Calculated properties

| formula | case | functional | remark | result |
|---|---|---|---|---|
| the reaction SiHI* → SiH* + I* on Si/Ti-terminated C54-TiSi2(131) (axes a < b < c) | - | rev-vdW-DF2 | not checked against measurements | ΔE of reaction with adsorbates at infinite separation -0.49 eV |
| polar orthorhombic (Pca21) ZrO<sub>2</sub> with Si on 6.25% of the cation sites | (001) film with ε<sub>xx</sub> = ε<sub>yy</sub> = -3% in the film plane, one quasirandom Zr<sub>30</sub>Si<sub>2</sub>O<sub>64</sub> supercell, monodomain, index 1 for the long axis, index 3 for the polarization direction relative to fluorite | r²SCAN+rVV10 | not checked against measurements; functionals disagree widely | d<sub>33</sub>,eff of a clamped film along the film normal 0.01 pm/V |
| amorphous HfO2 with 6.7 OH per nm² | reaction CH3S* + H* → MeSH at a full inhibitor layer of methanethiol (bound by MeSH + OH* → CH3S* + H2O; 3.3 per nm²), 1.19 nm² cell | transition-state theory on rev-vdW-DF2//r²SCAN+rVV10 | r2SCAN+rVV10 missed its lab check on layers' densities and losses; an unconfirmed saddle; one patch of a glass that a learned potential made; with estimated vibrations | Arrhenius activation energy of the forward reaction at 250 °C 0.76 eV; log10(k<sub>f</sub>/s⁻¹) at 250 °C 6.1; log10 k<sub>r</sub> (reverse reaction, k<sub>r</sub> in s⁻¹) at 250 °C 12.3 |
| AsFCl + F⁻ channel of DEA to gaseous AsF<sub>2</sub>Cl | - | PBE0-D3(BJ)//ωB97X-D3(BJ) | not checked against measurements | 0 K thermochemical limit for the reaction 1.38 eV |
| rutile modification of TiO<sub>2</sub> | (101) film at +2% biaxial strain, space group P1, the ideal rutile cell's axes | GGA-PBEsol | not checked against measurements | a 4.649 Å; unit cell parameter b 4.685 Å; c-axis length 2.928 Å; formula-unit volume 31.88 Å³; maximum absolute deviation of the lattice angles α, β, γ from 90° 1.6 ° |
| gas-phase reaction Al(CH3CH(CH3)O)(CH3)2 + cyclo[OSiH2OSiH2OSiH2OSiH2] → Al(OSiH2OSiH2OSiH2OSiH2CH3)(CH3CH(CH3)O)(CH3) | second reactant: a molecular model of a siloxane ring of four Si; surface modeled: silica | ωB97X-D3(BJ) | - | first reactant's reacting Al–C bond length 1.95 Å; Al-C Mayer BO (reacting bond, reactant 1) 1.08; Al Hirshfeld charge (first reactant) 0.61 e; reacting Si-O bond distance in reactant 2 1.63 Å; Si-O Mayer BO (reacting bond, reactant 2) 1.12; q<sub>Hirshfeld</sub>(Si) at the reaction site in reactant 2 0.5 e |
| reaction AlH3(N(CH3)3)* → AlH3* + N(CH3)3* on Al-terminated θ-CuAl2(001) precovered with 21.9 Cu per nm² | surface cell area 1.46 nm² | rev-vdW-DF2 | this method missed its lab check on clean surfaces' barriers; the layer has a lower arrangement that the search missed; the barrier may be far too high, as the path may not begin at the reactant's lowest pose; the surface itself rearranges; counts from the reactant's rearranged layer; the top may be too high, as its layer is in a higher form than the reactant's; the layer is metastable | energy of the activated complex relative to the reactant in the gas phase -1.29 eV; transition-state destabilization relative to the clean surface, both energies referenced to the gas (positive = less stable) -0.36 eV |
| the gas-phase reaction BCl3 + H2O → BCl2(OH) + HCl | - | PBE0-D3(BJ) | not checked against measurements; the barrier from the reactants' complex may be much higher | apparent enthalpy barrier of the single step at 298 K, relative to infinitely separated reactants 29.7 kJ mol⁻¹; entropy of the transition state relative to the separated reactants at 298 K and 1 bar, single step -138 J/(mol K) |
| cation-codoped polar orthorhombic HfO<sub>2</sub> containing Y (6.25% of cation sites) and Nb (6.25% of cation sites) | (001) film with ε<sub>xx</sub> = ε<sub>yy</sub> = 0% in the film plane, one quasirandom Hf<sub>28</sub>Y<sub>2</sub>Nb<sub>2</sub>O<sub>64</sub> supercell, monodomain, index 1 for the long axis, index 3 for the polarization direction relative to fluorite | r²SCAN | not checked against measurements | e<sub>33</sub> -1.34 C/m²; e<sub>31</sub> -2.04 C/m²; e<sub>32</sub> -1.55 C/m²; e<sub>15</sub> -0.31 C/m²; e<sub>24</sub> 0.69 C/m² |
| Ru(0001) (clean surface) | Cl atom (bonded to Si, and to Ru of the surface; one of 3 alike) of intact adsorbed SiCl4, coverage = 0.99/nm2 | PBEsol ΔSCF on r²SCAN+rVV10 geometries | its lab check passed, but had no case like this; at best metastable, as a reacted form is lower | Cl 2p3/2 BE (vs. E<sub>F</sub>, one-point calibration to experiment) 200.53 eV |
| amorphous InGaO_x (In/Ga = 1/1) | 36 In atoms, pristine structure from quench run 4 | r²SCAN | such values missed their lab check, which had only other elements; a learned potential made the glass | average absolute nuclear quadrupole coupling constant C_Q of ¹¹⁵In across all sites 217 MHz; mean absolute ¹¹⁵In quadrupolar coupling constant C_Q over the 16 sites coordinated by 5 O atoms 226 MHz; mean absolute ¹¹⁵In quadrupolar coupling constant C_Q over the 15 sites coordinated by 6 O atoms 204 MHz; mean absolute ¹¹⁵In quadrupolar coupling constant C_Q over the 3 sites coordinated by 7 O atoms 160 MHz |
| Ir(111) with 3.9 O/nm² on the terrace | etch step *IrO + *O → IrO2(g) (the Ir is an adatom, and takes O from the terrace), 1.02 nm² surface cell | r²SCAN+rVV10 | not checked against measurements; a structure isn't fully relaxed; the open-shell product is less sure | ΔE<sub>des</sub> of the volatile product from its most stable adsorbed configuration located 4.28 eV |